First-principles data

Cr2Pd2AgAu3 (#69) by DFT-PBEsol -> energy of mixing from CrPdAu2 and CrPdAg2 in the P4/mmm structure -10.22 meV/atom, Poisson's ratio (Hill average) 0.349, longitudinal speed of sound in a polycrystal 4.183 km/s, transverse speed of sound in a polycrystal 2.014 km/s, elastic Debye temperature 269.8 K